Computed values

When randomly distributed Ni vacancies in nickel disilicide (space group No. 225) (defect-to-lattice-site ratio 2.9:100, corresponding to 9% of the nickel positions) is calculated with DFT-PBEsol, the typical dNN(Ni–Ni) is 3.76 Å, the typical shortest Ni–Si distance for each Ni atom is 2.32 Å and the typical dNN(Si–Si) is 2.66 Å.